Simulation summary

HSE06 run on Al2SiSe (I-42d), (110) surface, 4.0 Å film (remark: doubtful: it includes the strain energy of another functional's geometry) finished: E_surf = 0.60 J/m²